r2SCAN+rVV10 gives the reaction O-H* + Al2Me6 → O-Al2Me5* + CH4 (first ligand exchange) on hydroxylated α-Al$_2$O$_3$(0001) surface bearing 15.3 bridging OH per nm² (1.37 nm² supercell) a length of the new Al-O bond in the product of 1.87 Å.